{"compound": "HgMg2S2Se", "space_group": "P3m1", "method": "MACE-MPA-0 (machine-learned potential)", "GH [GPa]": 14.45, "Young's modulus (Voigt–Reuss–Hill average) [GPa]": 39.50, "c11 [GPa]": 75.09, "c12 [GPa]": 38.57, "c13 [GPa]": 34.84, "c33 [GPa]": 78.17}
{"compound": "alpha-niobium dioxide", "system": "pressurized to 6 GPa", "method": "DFT (PBEsol)", "remark": "without LO-TO splitting", "top zone-centre optical mode [cm-1]": 787}
{"compound": "Ga4AlN2As3", "space_group": "R3m", "system": "-1% biaxial strain in the (0001) plane", "method": "PET-MAD-S 1.6 (machine-learned potential)", "atomic volume [A^3/atom]": 17}
{"compound": "ordered InP0.5As0.5", "space_group": "Pm, monoclinic", "system": "biaxial ε∥ = +2.4%, (001) plane", "method": "hybrid DFT (HSE06)", "theoretical minimum vertical band gap [eV]": 0.570}